formula & symmetry & case & method & remark & result \\
\hline
LiZrPdTl & P$\bar{4}$3m & - & HSE & doubtful: it includes the strain energy of another functional's geometry & formation energy from the elements -0.4 eV/atom \\
Sc$_2$OsNi & P4/mmm & - & PET-OMat-S (machine-learned potential) & - & bulk modulus 125 GPa \\
SiBr$_4$ & I$\bar{4}$3m & at 0.5 GPa & HSE06+D3 & - & m$_e$* 1.08 m_0 \\
Ir$_3$Pd$_5$ & C2/c & - & GGA-PBEsol & - & near-Fermi-level density of states (DOS, window half-width ≈ 0.4 eV) 1.447 states/eV per atom; energy per atom referenced to the P4/mmm structure 10.20 meV per atom \\
YAl6BN8 & P3m1 & - & rev-vdW-DF2 & - & m$_e$* 1.56 m_0 \\
AgAuTl$_2$Te$_8$ & P$\bar{1}$ & - & EV93 & - & near-Fermi-level density of states (DOS, window half-width ≈ 0.4 eV) 0.516 states/eV per atom \\
TaNbSn$_4$ & I422 & - & PBEsol+DMFT & - & maximum dynamically screened moment of a d shell in the paramagnetic state 0.158 μ_B; largest equal-time local magnetic moment of any d shell 1.731 μ_B; mass enhancement m*/m 1.052 \\
Sr$_3$Ni$_2$O$_5$ & Cmmm & - & PBEsol+DMFT & - & calculated band gap 0.6 eV \\
NbPt2SSe5 & P3m1 & at 1 GPa & DFT-LDA & - & near-Fermi-level density of states (DOS, window half-width ≈ 0.2 eV) 0.328 states/eV per atom \\
Y$_2$GaAlN$_4$ & C2/m & +0.5% uniaxial strain along [010] & GGA-PBEsol & doubtful & m$_e$* 0.36 m_0 \\
HfPdAg & I4mm & -0.5% uniaxial strain along [110] & vdW-DF2 & - & calculated band gap 0.0 eV \\
Fe$_2$Co$_4$AlGa & P4/nmm & - & GGA-PBEsol & - & net spin moment 1.2 μ_B/atom \\
MgCu$_2$O$_3$ & Pmmn & +1.5% shear strain between [100] and [001] & r²SCAN & - & average nearest-neighbor distance 1.935 Å; shortest O nearest-neighbour distance 1.904 Å; longest O–X distance (X = first-shell neighbor) 2.145 Å \\
CuInSnO$_4$ & Imma & - & GGA-PBEsol & - & near-Fermi-level density of states (DOS, window half-width ≈ 0.4 eV) 0.790 states/eV per atom \\
wolframite-type MgWO$_4$ & - & -1.5% uniaxial strain along [010], other dimensions held & TM & doubtful & direction-averaged hole mass m$_h$ (harmonic mean) 3.479 m_0 \\
Cd$_2$SnSe$_3$ & P$\bar{3}$m1 & - & DFT-LDA & - & near-Fermi-level density of states (DOS, window half-width ≈ 0.2 eV) 0.127 states/eV per atom \\